First-principles data

Formula, Case, Functional, Remark, log10 of the pre-exponential factor for the reaction from the adsorbed state in s⁻¹ at 250 °C, "Common logarithm of the forward reaction rate coefficient (per second, from the adsorbed state) at 250 °C"
dried a-SiO2 substrate with strained Si exposed at the surface and free OH at 1.4 groups/nm², "reaction [C4H9S]* + HfCl4 → Cl* + [C4H9S]HfCl3 at a full inhibitor layer of butanethiol (bound by BuSH → C4H9S* + H*; 0.7 per nm²), lateral cell area 1.45 nm², under 10 Pa of gas", transition-state theory on r2SCAN+rVV10, not checked against measurements; one patch of a glass that a learned potential made; the slab has a lower form; with estimated vibrations, 13.1, -2.7
0.25 ML O(hcp)/Ru(0001) in the (2×2) phase, "reaction Ru(EtCp)2 → Ru(EtCp)* + EtCp* (Ru(EtCp)2 = bis(ethylcyclopentadienyl)ruthenium), lateral cell area 1.01 nm², under 10 Pa of gas", transition-state theory on r2SCAN+rVV10, this method missed its lab check on sticking probabilities; a structure isn't fully relaxed; crowded by its periodic images; the saddle may be that of another motion; with estimated vibrations, 13.7, -2.9